Calculated properties

MgLu3O (Pm-3m), (111)-plane biaxial strain: +1% by r2SCAN -> unit-cell parameter a 4.711 Å, volumetric mass density 8.976 g/cm^3, average nearest-neighbour interatomic distance 2.548 Å, shortest Lu–neighbor distance in the first coordination shell 2.356 Å, distance from lutetium to the furthest atom in its first coordination sphere 2.356 Å, perpendicular strain ε⊥ along the (111) normal -0.453 %